Computed values

Calculations on GaSnAgF₆ (space group P3, trigonal) (+3% (0001) biaxial strain, out-of-plane dimension fixed) with r2SCAN meta-GGA yield a d_min(Ag–first shell) of 2.494 angstrom.